Simulation summary

formula & symmetry & case & functional & formation energy per atom [eV atom⁻¹] & experiment \\
\hline
monoclinic AcO$_4$V & P2$_1$/c & - & r2SCAN+rVV10 & -3.36 & - \\
cubic In$_3$P$_4$Zn & P$\bar{4}$3m & - & r2SCAN+rVV10 & -0.24 & - \\
orthorhombic CaO$_3$Po & Pna2$_1$ & - & DFT (r2SCAN) & -2.01 & - \\
tetragonal Be$_8$HNi$_{16}$Si$_8$ & I4mm & no spin & DFT (r2SCAN) & -0.46 & - \\
monoclinic AlCu$_3$Pd$_6$ & P2$_1$/m & - & DFT (r2SCAN) & -0.32 & - \\
Co2ZnAl & Fm-3m & - & DFT (r2SCAN) & -0.20 & - \\
monoclinic F$_8$TaTl & C2/c & - & r2SCAN+rVV10 & -2.87 & - \\
tetragonal Pt$_5$ScTe$_2$ & I4/mmm & - & DFT (r2SCAN) & -0.52 & - \\
cubic Hf$_5$Os$_{12}$Re$_{12}$ & I$\bar{4}$3m & - & DFT (r2SCAN) & -0.24 & - \\
hexagonal BaCuPt$_4$ & P$\bar{6}$m2 & - & DFT (r2SCAN) & -0.56 & - \\
rucklidgeite (PbBi2Te4) & R-3m & - & r2SCAN+rVV10 & -0.33 & formation enthalpy -150 kJ/mol \\
monoclinic Mg$_2$O$_7$Zn$_5$ & P2$_1$ & - & hybrid DFT (HSE06) & -1.88 & - \\
monoclinic Hg$_3$N$_7$Nb$_3$Ta$_{12}$ & C2/m & - & DFT (r2SCAN) & -0.83 & - \\
tetragonal GeSbTa$_5$W$_{17}$ & I4mm & - & DFT (r2SCAN) & -0.04 & - \\
monoclinic As$_2$MnO$_4$ & P2$_1$/c & - & r2SCAN+U+rVV10 & -1.56 & - \\
tetragonal As$_2$CsNiTa & I$\bar{4}$m2 & - & r2SCAN+rVV10 & -0.58 & - \\